First-principles data

crystal & system & theory & remark & average defect-induced change in the initial-state O 1s binding energy of the same atoms [eV] \\
\hline
a-InGaZnO4 model prepared by cooling at 270 K/ps & 12 O atoms (those within 4 Å of the defect) at an O vacancy (charge +2; the missing O was bonded to 1 In, 1 Ga and 2 Zn; nearest metals In at 2.2 Å, Ga at 2.4 Å, Zn at 2.4 Å, Zn at 2.5 Å and In at 3.6 Å) & r²SCAN & not checked against measurements; a learned potential made the glass; without the cell's charged background, about 0.2 eV higher per unit of positive charge & 0.19 \\